AlTaO4 (aluminum tantalate) (space group C2/m, No. 12) | r²SCAN | elastic constant (C46): -10.3 GPa
Li2LaTa2O7 (space group I4/mmm, No. 139) | r²SCAN | elastic constant (C11): 327 GPa | elastic constant (C12): 89.9 GPa | elastic constant (C13): 68.4 GPa | elastic constant (C33): 101 GPa | elastic constant (C44): 75.3 GPa | elastic constant (C66): 67.1 GPa
VRuRhIr (space group Pmmm, No. 47) | r²SCAN | elastic constant (C44): 236 GPa | elastic constant (C55): 240 GPa | elastic constant (C66): 252 GPa
HfTe5 (hafnium pentatelluride) (space group Cm, No. 8) | r2SCAN+rVV10 | elastic constant (C11): 55.4 GPa | elastic constant (C12): 17.2 GPa | elastic constant (C13): 3.9 GPa | elastic constant (C22): 88.3 GPa | elastic constant (C23): 9.1 GPa | elastic constant (C33): 29.9 GPa
matlockite-type europium oxychloride | r²SCAN | elastic constant (C11): 156 GPa | elastic constant (C12): 51.8 GPa | elastic constant (C13): 53.5 GPa | elastic constant (C33): 73.3 GPa | elastic constant (C44): 36.2 GPa | elastic constant (C66): 46.1 GPa
Y10NiCd3 (space group P6_3/mmc, No. 194) | r²SCAN | elastic constant (C11): 88.0 GPa | elastic constant (C12): 30.0 GPa | elastic constant (C13): 34.8 GPa | elastic constant (C33): 102 GPa | elastic constant (C44): 26.5 GPa
SrZnSnSe4 (space group Ama2, No. 40) | r2SCAN+rVV10 | elastic constant (C11): 55.4 GPa | elastic constant (C12): 21.1 GPa | elastic constant (C13): 23.0 GPa | elastic constant (C22): 65.2 GPa | elastic constant (C23): 20.9 GPa | elastic constant (C33): 84.7 GPa
CaZrIr2 (space group P4/mmm, No. 123) | r²SCAN | elastic constant (C11): 208 GPa | elastic constant (C12): 90.8 GPa | elastic constant (C13): 93.4 GPa | elastic constant (C33): 190 GPa | elastic constant (C44): 59.3 GPa | elastic constant (C66): 65.4 GPa